DFT results

formula; symmetry; case; functional; result
tetragonal O6 Pb1 Sr1 Zr2; P4mm, tetragonal; -; MACE-MPA-0+D3(BJ) (machine-learned potential); largest normal-mode wavenumber at the simulation cell's Brillouin-zone center 762.8 cm^-1
cubic Cl6 Rb2 Sb1(111) surface; Fm3̄m, cubic; film thickness 17.5 Å; r2SCAN; "mean nearest-neighbour (NN) spacing 2.742 angstrom; extent of the slab's atomic coordinates along the surface normal 14.65 angstrom; separation of the closest pair of atoms 2.513 angstrom"